Relaxed structures from a DFT study of AlH(CH3)2 adsorbed on Al-terminated γ-TiAl(110) precovered with 10.2 CH3 per nm²

They can include metastable forms and reference structures, such as a clean host or a free molecule. Learned potentials proposed many of the starting structures, and made any amorphous part.

A slab (Al49C16H49Ti36), relaxed in rev-vdW-DF2 with the first 48 atoms held:
150
Lattice="12.1905 0 0 -4.0635 11.2331 0 0 0 27.5" pbc="T T F"
Al 0 1.404 6
Al 4.064 1.404 6
Al 8.127 1.404 6
Al 0 4.212 6
Al 4.064 4.212 6
Al 8.127 4.212 6
Al 0 7.021 6
Al 4.064 7.021 6
Al 8.127 7.021 6
Al 0 9.829 6
Al 4.064 9.829 6
Al 8.127 9.829 6
Ti 2.032 0 7.404
Ti 6.095 0 7.404
Ti 10.159 0 7.404
Ti 2.032 2.808 7.404
Ti 6.095 2.808 7.404
Ti 10.159 2.808 7.404
Ti -2.032 5.617 7.404
Ti 2.032 5.617 7.404
Ti 6.095 5.617 7.404
Ti -2.032 8.425 7.404
Ti 2.032 8.425 7.404
Ti 6.095 8.425 7.404
Al 0 1.404 8.808
Al 4.064 1.404 8.808
Al 8.127 1.404 8.808
Al 0 4.212 8.808
Al 4.064 4.212 8.808
Al 8.127 4.212 8.808
Al 0 7.021 8.808
Al 4.064 7.021 8.808
Al 8.127 7.021 8.808
Al 0 9.829 8.808
Al 4.064 9.829 8.808
Al 8.127 9.829 8.808
Ti 2.032 0 10.212
Ti 6.095 0 10.212
Ti 10.159 0 10.212
Ti 2.032 2.808 10.212
Ti 6.095 2.808 10.212
Ti 10.159 2.808 10.212
Ti -2.032 5.617 10.212
Ti 2.032 5.617 10.212
Ti 6.095 5.617 10.212
Ti -2.032 8.425 10.212
Ti 2.032 8.425 10.212
Ti 6.095 8.425 10.212
Al 8.136 1.403 11.617
Al 4.065 4.206 11.569
Al 8.123 4.19 11.614
Al -0.003 7.01 11.573
Al 4.059 7.024 11.642
Al 8.136 7.044 11.65
Al 4.061 9.812 11.625
Al 0.014 9.851 11.629
Al -0.005 1.395 11.666
Al 4.089 1.395 11.659
Al -0.02 4.234 11.68
Al 8.13 9.839 11.673
Ti 6.102 5.564 12.919
Ti 10.11 0.001 12.979
Ti 6.123 2.74 13.049
Ti 2.033 2.832 12.967
Ti 2.033 5.676 12.976
Ti -1.974 8.444 13
Ti 1.993 8.444 13.003
Ti 6.059 8.419 13.03
Ti -1.966 11.228 13.004
Ti 10.116 2.839 13.066
Ti 10.088 5.594 13.051
Ti 2.099 11.222 13.05
Al 4.079 4.217 14.204
Al -0.095 7.017 14.217
Al -0.002 1.439 14.526
Al 7.996 7.053 14.55
Al 4.03 9.761 14.573
Al 8.355 1.347 14.694
Al 7.874 4.229 14.667
H -2.829 8.888 14.688
Al 0.005 9.796 14.655
H -2.889 10.702 14.665
C -2.154 9.824 14.762
H 5.482 0.436 14.854
C 6.189 1.341 14.858
H 5.52 2.284 14.883
H 10.687 3.286 14.884
Al 0.885 4.107 14.923
C 10.007 4.23 14.869
H -1.507 5.171 14.87
H 2.593 6.179 14.864
C 1.856 7.058 14.876
H 2.47 8.041 14.862
Al 5.054 6.942 15
Al 3.018 1.686 15.068
Al 6.748 9.61 15.214
H -1.986 9.825 15.849
H 6.469 1.326 15.927
H 9.759 4.234 15.946
H 1.576 7.053 15.946
C 0.232 1.261 16.538
C 8.71 7.001 16.458
C 7.243 4.195 16.585
H 9.339 6.115 16.617
C 3.695 9.736 16.614
C 0.337 9.752 16.637
C 8.843 1.492 16.651
H 6.502 3.394 16.733
H -2.844 7.876 16.653
H 0.7 0.311 16.833
H 9.517 2.341 16.83
C 0.464 4.667 16.792
H 6.733 5.14 16.803
H 3.015 8.893 16.803
H 9.39 0.585 16.941
H -0.05 5.641 16.861
C 4.54 6.513 16.88
H 3.202 10.674 16.897
H 11.453 1.321 17.049
C 3.515 1.776 16.992
H 0.86 2.059 16.953
H 4.504 5.423 17.038
H 0.788 8.804 16.97
H 1.021 10.547 16.961
H 4.601 1.769 17.172
H 3.577 6.928 17.21
H 7.922 6.982 17.224
H 4.621 9.614 17.192
C 7.104 9.644 17.162
H -0.584 9.873 17.231
H 7.995 1.601 17.343
H -0.156 3.935 17.331
H 8.033 4.066 17.34
H 3.124 2.72 17.407
H 1.411 4.768 17.352
H 8.174 9.592 17.404
H 3.078 0.953 17.575
H 5.306 6.905 17.57
H 6.636 8.753 17.609
H 6.694 10.528 17.668
H 2.114 8.135 18.914
H 5.488 0.157 19.048
Al 3.09 9.369 19.262
H 7.139 0.724 19.416
C 2.341 11.158 19.61
H 5.307 8.024 19.65
H 5.586 9.763 19.918
C 4.852 8.95 20.032
H 2.081 11.232 20.681
H 4.715 8.804 21.119

A slab (Al49C16H49Ti36), relaxed in rev-vdW-DF2 with the first 48 atoms held:
150
Lattice="12.1905 0 0 -4.0635 11.2331 0 0 0 27.5" pbc="T T F"
Al 0 1.404 6
Al 4.064 1.404 6
Al 8.127 1.404 6
Al 0 4.212 6
Al 4.064 4.212 6
Al 8.127 4.212 6
Al 0 7.021 6
Al 4.064 7.021 6
Al 8.127 7.021 6
Al 0 9.829 6
Al 4.064 9.829 6
Al 8.127 9.829 6
Ti 2.032 0 7.404
Ti 6.095 0 7.404
Ti 10.159 0 7.404
Ti 2.032 2.808 7.404
Ti 6.095 2.808 7.404
Ti 10.159 2.808 7.404
Ti -2.032 5.617 7.404
Ti 2.032 5.617 7.404
Ti 6.095 5.617 7.404
Ti -2.032 8.425 7.404
Ti 2.032 8.425 7.404
Ti 6.095 8.425 7.404
Al 0 1.404 8.808
Al 4.064 1.404 8.808
Al 8.127 1.404 8.808
Al 0 4.212 8.808
Al 4.064 4.212 8.808
Al 8.127 4.212 8.808
Al 0 7.021 8.808
Al 4.064 7.021 8.808
Al 8.127 7.021 8.808
Al 0 9.829 8.808
Al 4.064 9.829 8.808
Al 8.127 9.829 8.808
Ti 2.032 0 10.212
Ti 6.095 0 10.212
Ti 10.159 0 10.212
Ti 2.032 2.808 10.212
Ti 6.095 2.808 10.212
Ti 10.159 2.808 10.212
Ti -2.032 5.617 10.212
Ti 2.032 5.617 10.212
Ti 6.095 5.617 10.212
Ti -2.032 8.425 10.212
Ti 2.032 8.425 10.212
Ti 6.095 8.425 10.212
Al 8.115 1.397 11.56
Al 4.088 4.171 11.634
Al 8.13 4.246 11.575
Al -0.015 6.969 11.646
Al 4.062 7.011 11.62
Al 8.151 7.046 11.602
Al 0.021 9.85 11.621
Al 4.053 9.802 11.595
Al -0.02 1.441 11.67
Al 4.094 1.387 11.669
Al -0.029 4.229 11.736
Al 8.125 9.84 11.674
Ti 10.069 0.035 12.935
Ti 6.113 5.577 12.917
Ti 6.219 2.738 13.007
Ti 2.074 2.809 13.02
Ti 9.968 2.857 12.985
Ti 2.133 5.626 13.012
Ti 2.011 8.398 12.991
Ti 6.029 8.444 12.963
Ti -1.95 8.459 13.007
Ti -2.004 11.214 12.987
Ti 2.123 11.192 12.992
Ti 10.029 5.66 13.305
Al 7.92 7.15 14.225
Al -0.087 1.412 14.428
Al 0.025 6.967 14.354
Al 4.274 4.202 14.522
Al 4.082 9.785 14.531
Al 0.116 9.735 14.631
H 5.383 0.4 14.714
Al 8.258 1.365 14.696
H 5.4 2.224 14.716
Al 7.798 4.265 14.726
H -2.818 10.706 14.711
C 6.094 1.309 14.775
H 10.556 2.962 14.829
H 2.801 6.212 14.802
H 2.602 8.085 14.801
H -2.725 8.878 14.771
C -2.059 9.833 14.766
C 10.073 3.997 14.856
H -1.227 4.713 14.865
C 2.029 7.074 14.851
H 9.302 6.328 15.05
Al 5.213 7.029 15.054
Al 6.881 9.775 15.062
Al 2.731 1.556 15.181
Al 1.493 4.068 15.19
H -1.825 9.868 15.838
H 6.28 1.293 15.862
H 9.775 4.009 15.91
H 1.827 7.068 15.936
C -0.25 1.661 16.435
C 4.397 3.795 16.521
Al -1.689 6.63 16.506
C 3.701 9.808 16.519
C 0.512 9.662 16.605
C 8.569 1.609 16.689
H -0.242 2.72 16.732
H 5.203 3.068 16.696
C 7.597 4.692 16.679
H 10.985 1.243 16.761
H 1.129 8.784 16.841
H 3.186 8.894 16.836
H 3.046 10.651 16.764
H 9.282 2.402 16.933
H 7.767 5.763 16.883
H 0.537 1.167 17.014
H 3.508 3.401 17.013
H 6.581 4.47 17.009
C 4.997 7.027 17.032
C 7.239 9.867 17.007
H 1.079 10.534 16.953
H 8.974 0.684 17.117
C 2.945 1.086 17.106
H 4.653 4.711 17.06
C 1.454 4.762 17.051
H 4.597 9.904 17.139
H 7.643 1.834 17.244
H 2.424 5.242 17.242
H 0.68 5.523 17.194
H -0.384 9.597 17.231
H 8.267 4.123 17.332
H 8.198 10.333 17.258
H 2.486 0.12 17.36
H 3.995 1.048 17.423
H 3.976 6.783 17.365
H 5.238 8.014 17.438
H -2.496 9.101 17.397
H 5.684 6.306 17.491
H 7.223 8.864 17.452
H 6.463 10.47 17.501
H 2.446 1.851 17.721
H -1.287 4.159 17.661
C -2.309 8.073 17.699
H 1.303 3.994 17.824
C -1.562 5.195 17.888
H 8.97 7.699 18.195
H 9.655 5.194 18.401
H -1.523 8.087 18.476
H -0.829 5.571 18.62

A slab (Al49C16H49Ti36), relaxed in rev-vdW-DF2 with the first 48 atoms held:
150
Lattice="12.1905 0 0 -4.0635 11.2331 0 0 0 27.5" pbc="T T F"
Al 0 1.404 6
Al 4.064 1.404 6
Al 8.127 1.404 6
Al 0 4.212 6
Al 4.064 4.212 6
Al 8.127 4.212 6
Al 0 7.021 6
Al 4.064 7.021 6
Al 8.127 7.021 6
Al 0 9.829 6
Al 4.064 9.829 6
Al 8.127 9.829 6
Ti 2.032 0 7.404
Ti 6.095 0 7.404
Ti 10.159 0 7.404
Ti 2.032 2.808 7.404
Ti 6.095 2.808 7.404
Ti 10.159 2.808 7.404
Ti -2.032 5.617 7.404
Ti 2.032 5.617 7.404
Ti 6.095 5.617 7.404
Ti -2.032 8.425 7.404
Ti 2.032 8.425 7.404
Ti 6.095 8.425 7.404
Al 0 1.404 8.808
Al 4.064 1.404 8.808
Al 8.127 1.404 8.808
Al 0 4.212 8.808
Al 4.064 4.212 8.808
Al 8.127 4.212 8.808
Al 0 7.021 8.808
Al 4.064 7.021 8.808
Al 8.127 7.021 8.808
Al 0 9.829 8.808
Al 4.064 9.829 8.808
Al 8.127 9.829 8.808
Ti 2.032 0 10.212
Ti 6.095 0 10.212
Ti 10.159 0 10.212
Ti 2.032 2.808 10.212
Ti 6.095 2.808 10.212
Ti 10.159 2.808 10.212
Ti -2.032 5.617 10.212
Ti 2.032 5.617 10.212
Ti 6.095 5.617 10.212
Ti -2.032 8.425 10.212
Ti 2.032 8.425 10.212
Ti 6.095 8.425 10.212
Al 8.136 1.402 11.619
Al 4.066 4.208 11.572
Al 8.123 4.191 11.614
Al -0.006 7.01 11.571
Al 4.06 7.025 11.644
Al 8.137 7.045 11.65
Al 4.061 9.811 11.627
Al 0.012 9.852 11.626
Al -0.004 1.395 11.667
Al 4.09 1.397 11.657
Al -0.02 4.233 11.679
Al 8.132 9.839 11.674
Ti 6.105 5.567 12.923
Ti 6.121 2.743 13.049
Ti 2.036 2.835 12.968
Ti 10.088 5.594 13.05
Ti 2.03 5.678 12.972
Ti -1.975 8.447 13.002
Ti 1.987 8.446 12.998
Ti 6.064 8.42 13.038
Ti -1.962 11.23 13.001
Ti 6.048 11.23 12.982
Ti 10.117 2.839 13.063
Ti 2.093 11.223 13.05
Al 4.079 4.225 14.209
Al -0.097 7.017 14.212
Al 0.005 1.447 14.521
Al 8.012 7.053 14.553
Al 4.023 9.759 14.57
Al 8.348 1.347 14.682
Al 7.876 4.23 14.671
H -2.819 8.895 14.695
Al 0.007 9.796 14.658
H -2.893 10.706 14.657
C -2.15 9.836 14.763
H 5.478 0.44 14.854
C 6.186 1.345 14.858
H 5.519 2.288 14.885
H 10.69 3.283 14.88
Al 0.895 4.112 14.924
C 10.011 4.228 14.867
H -1.501 5.168 14.867
H 2.599 6.185 14.854
C 1.856 7.059 14.863
H 2.467 8.044 14.856
Al 5.088 6.937 15.022
Al 3.021 1.688 15.068
Al 6.734 9.591 15.239
H 6.47 1.328 15.925
H 9.764 4.232 15.944
H 1.566 7.05 15.93
H -1.988 9.847 15.852
C 0.23 1.258 16.532
C 8.721 7.006 16.463
C 8.845 1.479 16.633
C 7.263 4.191 16.594
H 9.342 6.115 16.627
C 0.341 9.712 16.641
C 3.676 9.73 16.607
H 6.497 3.413 16.738
H -2.823 7.877 16.651
H 0.69 0.305 16.827
H 9.524 2.326 16.812
C 0.475 4.663 16.797
H 6.788 5.151 16.834
H 3.073 8.838 16.824
H 9.389 0.571 16.921
H -0.021 5.646 16.875
C 4.548 6.523 16.897
H 0.918 8.817 16.914
H 3.106 10.631 16.869
H 11.45 1.323 17.04
C 3.514 1.751 16.993
H 0.861 2.052 16.952
H 0.914 10.572 17.016
H 4.677 5.45 17.109
H 3.5 6.775 17.109
H 4.6 1.763 17.172
H 7.935 7.001 17.23
C 7.097 9.643 17.184
H -0.588 9.67 17.234
H 4.609 9.699 17.187
H 7.999 1.589 17.327
H -0.159 3.938 17.327
H 8.055 4.026 17.339
H 3.106 2.681 17.426
H 1.423 4.739 17.361
H 8.169 9.581 17.416
H 3.092 0.91 17.563
H 5.158 7.078 17.63
H 6.619 8.766 17.65
H 6.703 10.535 17.687
H 2.118 7.178 18.837
H 5.894 0.414 19.06
H 0.895 8.391 19.3
Al 3.268 9.488 19.349
H 7.576 0.85 19.468
C 1.925 8.049 19.484
H 4.806 9.082 19.56
C 6.774 0.12 19.655
H 1.955 7.662 20.519
H 6.48 0.235 20.714

A slab (Al49C16H49Ti36), relaxed in rev-vdW-DF2 with the first 48 atoms held:
150
Lattice="12.1905 0 0 -4.0635 11.2331 0 0 0 27.5" pbc="T T F"
Al 0 1.404 6
Al 4.064 1.404 6
Al 8.127 1.404 6
Al 0 4.212 6
Al 4.064 4.212 6
Al 8.127 4.212 6
Al 0 7.021 6
Al 4.064 7.021 6
Al 8.127 7.021 6
Al 0 9.829 6
Al 4.064 9.829 6
Al 8.127 9.829 6
Ti 2.032 0 7.404
Ti 6.095 0 7.404
Ti 10.159 0 7.404
Ti 2.032 2.808 7.404
Ti 6.095 2.808 7.404
Ti 10.159 2.808 7.404
Ti -2.032 5.617 7.404
Ti 2.032 5.617 7.404
Ti 6.095 5.617 7.404
Ti -2.032 8.425 7.404
Ti 2.032 8.425 7.404
Ti 6.095 8.425 7.404
Al 0 1.404 8.808
Al 4.064 1.404 8.808
Al 8.127 1.404 8.808
Al 0 4.212 8.808
Al 4.064 4.212 8.808
Al 8.127 4.212 8.808
Al 0 7.021 8.808
Al 4.064 7.021 8.808
Al 8.127 7.021 8.808
Al 0 9.829 8.808
Al 4.064 9.829 8.808
Al 8.127 9.829 8.808
Ti 2.032 0 10.212
Ti 6.095 0 10.212
Ti 10.159 0 10.212
Ti 2.032 2.808 10.212
Ti 6.095 2.808 10.212
Ti 10.159 2.808 10.212
Ti -2.032 5.617 10.212
Ti 2.032 5.617 10.212
Ti 6.095 5.617 10.212
Ti -2.032 8.425 10.212
Ti 2.032 8.425 10.212
Ti 6.095 8.425 10.212
Al -0.012 1.395 11.509
Al 4.076 9.823 11.53
Al 4.075 1.415 11.605
Al 8.131 1.402 11.576
Al 4.069 4.216 11.628
Al 8.125 4.225 11.61
Al -0.021 7.008 11.637
Al 4.081 7.028 11.618
Al 8.133 7.028 11.642
Al -0.013 4.181 11.68
Al -0.022 9.817 11.658
Al 8.145 9.836 11.711
Ti 6.115 0.013 12.944
Ti 2.067 5.628 12.937
Ti 10.049 2.74 13.04
Ti 6.131 2.87 13.003
Ti 2.01 8.41 12.952
Ti 6.092 8.405 13.018
Ti 10.103 0.039 13.119
Ti 2.116 0.059 13.073
Ti 2.109 2.802 13.144
Ti 6.113 5.623 13.067
Ti 10.098 5.594 13.054
Ti -2.032 8.352 13.204
Al 0.045 1.368 13.993
Al 3.996 9.806 14.087
H 6.194 1.409 14.214
Al 4.211 1.396 14.36
Al 0.183 4.16 14.487
Al 3.937 7.034 14.504
Al 7.992 1.339 14.588
Al 8.203 4.108 14.642
Al 0.188 6.978 14.607
Al 8.033 7.014 14.632
Al 3.898 4.22 14.668
C 6.084 4.197 14.721
C -1.965 6.635 14.805
H 1.48 8.857 14.816
C 2.132 9.796 14.83
Al -3.54 9.945 14.784
H 1.44 10.71 14.773
H 2.098 3.125 14.927
H -1.918 5.465 14.904
H 6.003 5.343 14.953
H -2.211 8.704 14.956
H 6.336 8.729 14.997
C 5.772 9.718 14.979
Al -0.748 9.893 14.991
H 6.527 10.545 14.993
C 10.55 1.556 15.089
H 10.163 2.607 15.183
Al 2.066 1.34 15.61
H 9.931 0.93 15.736
H 11.457 1.634 15.762
H 6.086 3.857 15.767
H -1.995 6.894 15.868
H 2.407 9.811 15.896
H 5.416 9.751 16.024
C 4.628 1.392 16.385
H 5.312 2.24 16.513
C -0.202 4.146 16.464
C 4.036 7.553 16.467
H 5.199 0.478 16.582
C 7.848 0.971 16.589
C 8.627 4.054 16.63
C 0.706 7.022 16.55
C 7.595 6.975 16.597
C 3.748 4.473 16.663
H 1.348 6.158 16.743
H 3.884 8.623 16.684
C 8.195 10.127 16.73
H 7.353 0.014 16.812
H -0.719 3.247 16.816
H -0.813 4.995 16.786
H 6.844 7.733 16.84
H 1.291 7.915 16.792
H 9.243 3.19 16.91
H 2.796 4.948 16.931
H 7.155 6.01 16.878
H 5.004 7.274 16.899
H 0.749 4.203 17.01
H 9.173 4.949 16.954
H 3.262 7.019 17.026
C -0.526 9.771 16.975
H 7.785 11.115 16.976
H 8.797 0.957 17.148
H 7.238 1.746 17.072
H 4.556 5.093 17.075
H 7.48 9.387 17.099
H 3.911 1.466 17.211
H 3.786 3.51 17.183
H 7.71 3.999 17.238
H -0.138 6.971 17.252
H 8.461 7.15 17.256
H -1.054 8.88 17.342
H 0.512 9.707 17.328
H -3.082 10.005 17.33
C 1.553 1.632 17.507
H -0.97 10.643 17.468
H 0.472 1.719 17.674
H 2.009 2.567 17.863
H 1.91 0.815 18.149

A slab (Al49C16H49Ti36), relaxed in rev-vdW-DF2 with the first 48 atoms held:
150
Lattice="12.1905 0 0 -4.0635 11.2331 0 0 0 27.5" pbc="T T F"
Al 0 1.404 6
Al 4.064 1.404 6
Al 8.127 1.404 6
Al 0 4.212 6
Al 4.064 4.212 6
Al 8.127 4.212 6
Al 0 7.021 6
Al 4.064 7.021 6
Al 8.127 7.021 6
Al 0 9.829 6
Al 4.064 9.829 6
Al 8.127 9.829 6
Ti 2.032 0 7.404
Ti 6.095 0 7.404
Ti 10.159 0 7.404
Ti 2.032 2.808 7.404
Ti 6.095 2.808 7.404
Ti 10.159 2.808 7.404
Ti -2.032 5.617 7.404
Ti 2.032 5.617 7.404
Ti 6.095 5.617 7.404
Ti -2.032 8.425 7.404
Ti 2.032 8.425 7.404
Ti 6.095 8.425 7.404
Al 0 1.404 8.808
Al 4.064 1.404 8.808
Al 8.127 1.404 8.808
Al 0 4.212 8.808
Al 4.064 4.212 8.808
Al 8.127 4.212 8.808
Al 0 7.021 8.808
Al 4.064 7.021 8.808
Al 8.127 7.021 8.808
Al 0 9.829 8.808
Al 4.064 9.829 8.808
Al 8.127 9.829 8.808
Ti 2.032 0 10.212
Ti 6.095 0 10.212
Ti 10.159 0 10.212
Ti 2.032 2.808 10.212
Ti 6.095 2.808 10.212
Ti 10.159 2.808 10.212
Ti -2.032 5.617 10.212
Ti 2.032 5.617 10.212
Ti 6.095 5.617 10.212
Ti -2.032 8.425 10.212
Ti 2.032 8.425 10.212
Ti 6.095 8.425 10.212
Al 8.135 1.406 11.619
Al 4.065 4.206 11.571
Al 8.123 4.191 11.616
Al -0.005 7.009 11.572
Al 4.056 7.024 11.643
Al 8.139 7.043 11.65
Al 4.057 9.813 11.631
Al 0.011 9.85 11.624
Al -0.001 1.395 11.665
Al 4.087 1.396 11.656
Al -0.019 4.232 11.677
Al 8.136 9.838 11.674
Ti 6.1 5.568 12.922
Ti 10.118 0.009 12.969
Ti 6.119 2.742 13.049
Ti 2.034 2.826 12.969
Ti 2.029 5.67 12.972
Ti -1.968 8.445 13.008
Ti 1.982 8.443 12.996
Ti 6.066 8.414 13.017
Ti -1.958 11.225 13.012
Ti 2.082 11.226 13.046
Ti 10.124 2.842 13.068
Ti 10.091 5.595 13.053
Al 4.079 4.219 14.208
Al -0.089 7.013 14.215
Al -0.012 1.425 14.536
Al 4.034 9.767 14.549
Al 8.003 7.061 14.55
Al 8.363 1.35 14.697
Al 7.874 4.234 14.664
H -2.811 8.887 14.703
Al 0.024 9.787 14.69
H -2.871 10.703 14.679
H 2.608 6.177 14.85
C -2.137 9.825 14.775
H 5.492 0.434 14.856
C 6.197 1.344 14.854
H 5.528 2.285 14.886
H 10.684 3.289 14.888
Al 0.87 4.104 14.915
C 10.005 4.234 14.871
H -1.511 5.177 14.874
C 1.869 7.054 14.864
H 2.481 8.036 14.855
Al 5.073 6.956 15.012
Al 3.031 1.683 15.07
Al 6.738 9.644 15.174
H 6.481 1.324 15.921
H 9.756 4.237 15.949
H 1.586 7.043 15.932
H -1.971 9.827 15.864
C 0.239 1.255 16.547
C 8.7 7.011 16.466
C 7.234 4.208 16.579
H 9.324 6.121 16.629
C 3.686 9.763 16.555
C 8.846 1.512 16.651
H 6.497 3.403 16.725
H -2.846 7.881 16.666
C 0.34 9.697 16.683
H 0.716 0.309 16.841
H 9.53 2.354 16.832
C 0.46 4.66 16.79
H 6.715 5.151 16.789
H 3.006 8.938 16.801
H -0.048 5.637 16.862
C 4.546 6.553 16.897
H 3.178 10.689 16.857
H 9.377 0.601 16.95
C 3.531 1.748 16.994
H 0.873 2.054 16.956
H 0.813 8.746 16.978
H 1.005 10.492 17.046
H 11.469 1.319 17.075
H 4.462 5.467 17.06
C 7.087 9.649 17.136
H 4.617 1.753 17.169
H 3.598 7.018 17.201
H 7.911 6.993 17.231
H 4.566 9.656 17.201
H 7.998 1.63 17.343
H -0.16 3.931 17.332
H 8.019 4.088 17.34
H 1.413 4.752 17.342
H 8.166 9.572 17.321
H -0.591 9.771 17.268
H 3.127 2.679 17.427
H 6.581 8.756 17.532
H 3.109 0.908 17.564
H 5.315 6.918 17.599
H 6.676 10.563 17.588
H -2.254 8.984 19.148
H -2.317 10.77 19.087
C -2.673 9.882 19.634
H 7.118 7.257 19.768
Al 7.55 9.823 19.773
H 6.755 11.207 19.941
H 5.578 8.136 19.957
C 6.644 8.137 20.234
H -2.218 9.934 20.638
H 6.683 7.971 21.325

A slab (Al49C16H49Ti36), relaxed in rev-vdW-DF2 with the first 48 atoms held:
150
Lattice="12.1905 0 0 -4.0635 11.2331 0 0 0 25" pbc="T T F"
Al 0 1.404 6
Al 4.064 1.404 6
Al 8.127 1.404 6
Al 0 4.212 6
Al 4.064 4.212 6
Al 8.127 4.212 6
Al 0 7.021 6
Al 4.064 7.021 6
Al 8.127 7.021 6
Al 0 9.829 6
Al 4.064 9.829 6
Al 8.127 9.829 6
Ti 2.032 0 7.404
Ti 6.095 0 7.404
Ti 10.159 0 7.404
Ti 2.032 2.808 7.404
Ti 6.095 2.808 7.404
Ti 10.159 2.808 7.404
Ti -2.032 5.617 7.404
Ti 2.032 5.617 7.404
Ti 6.095 5.617 7.404
Ti -2.032 8.425 7.404
Ti 2.032 8.425 7.404
Ti 6.095 8.425 7.404
Al 0 1.404 8.808
Al 4.064 1.404 8.808
Al 8.127 1.404 8.808
Al 0 4.212 8.808
Al 4.064 4.212 8.808
Al 8.127 4.212 8.808
Al 0 7.021 8.808
Al 4.064 7.021 8.808
Al 8.127 7.021 8.808
Al 0 9.829 8.808
Al 4.064 9.829 8.808
Al 8.127 9.829 8.808
Ti 2.032 0 10.212
Ti 6.095 0 10.212
Ti 10.159 0 10.212
Ti 2.032 2.808 10.212
Ti 6.095 2.808 10.212
Ti 10.159 2.808 10.212
Ti -2.032 5.617 10.212
Ti 2.032 5.617 10.212
Ti 6.095 5.617 10.212
Ti -2.032 8.425 10.212
Ti 2.032 8.425 10.212
Ti 6.095 8.425 10.212
Al 8.126 1.402 11.578
Al 4.079 4.199 11.646
Al 8.128 4.227 11.589
Al -0.017 7.003 11.607
Al 4.059 7.009 11.642
Al 8.142 7.04 11.604
Al 4.06 9.798 11.61
Al 0.005 9.85 11.64
Al -0.009 1.419 11.655
Al 4.087 1.385 11.682
Al -0.02 4.221 11.685
Al 8.136 9.828 11.666
Ti 10.112 0.018 12.922
Ti 6.139 5.598 12.94
Ti 2.051 2.801 12.988
Ti 6.183 2.76 13.008
Ti 10.047 2.842 12.988
Ti 2.031 5.65 12.971
Ti 2 8.424 12.971
Ti 6.085 8.404 12.987
Ti -2.022 11.198 13.011
Ti 2.13 11.227 13.011
Ti 10.095 5.614 13.105
Ti -1.989 8.428 13.109
Al -0.031 6.987 14.291
Al 8.059 7.061 14.372
Al -0.105 1.433 14.465
Al 4.151 4.212 14.464
Al 4.106 9.767 14.506
Al 0.094 9.772 14.617
Al 8.33 1.343 14.667
Al 7.925 4.264 14.653
H 5.42 0.483 14.771
C 6.152 1.366 14.81
H 5.493 2.313 14.789
H 10.709 3.166 14.768
C 10.091 4.143 14.809
H -1.321 4.989 14.838
H 2.736 6.222 14.785
C 1.968 7.079 14.832
H 2.557 8.083 14.789
H -2.732 8.915 14.82
C -2.05 9.875 14.827
H -2.8 10.756 14.762
Al 6.931 9.794 15.04
Al 2.804 1.602 15.128
Al 1.319 4.052 15.106
Al 5.366 7.154 15.17
H 6.391 1.354 15.888
H 9.823 4.108 15.876
H 1.748 7.08 15.915
H -1.84 9.901 15.905
H 8.281 7.045 16.152
C -0.203 1.67 16.478
C 4.226 4.084 16.487
C 3.768 9.776 16.503
C 8.757 1.466 16.635
C 7.447 4.206 16.599
C 0.584 9.736 16.56
H -0.535 2.686 16.738
H 4.655 3.114 16.768
H 6.645 3.478 16.759
Al -2.353 6.943 16.842
H 1.084 8.795 16.834
H 3.226 8.881 16.832
H 1.282 10.541 16.815
H 3.157 10.645 16.765
H 9.288 0.559 16.941
H 11.234 0.992 16.88
H 9.419 2.309 16.86
C 0.971 4.726 16.938
H 4.902 4.841 16.878
H 7.066 5.184 16.918
H 0.726 1.49 17.029
H 3.278 4.18 17.025
H -0.033 5.16 17.012
C 7.384 9.801 16.972
C 3.093 1.22 17.059
C 5.13 7.092 17.146
H 4.683 9.842 17.097
H 1.689 5.519 17.201
H -0.274 9.844 17.224
H 8.322 10.324 17.19
H 4.148 1.068 17.325
H 7.876 1.559 17.288
H 8.26 3.935 17.274
H 2.541 0.328 17.387
H 4.1 6.832 17.435
H 7.465 8.775 17.355
H 5.797 6.366 17.63
H 5.353 8.073 17.577
H 6.599 10.309 17.552
H 2.726 2.072 17.651
H 1.046 3.946 17.71
H 10.265 4.362 17.755
H -2.153 9.482 17.843
C 10.084 5.398 18.06
C -2.033 8.427 18.099
H -1.046 8.284 18.564
H 9.153 5.407 18.657
H -1.288 5.693 18.736
H -2.791 8.206 18.875
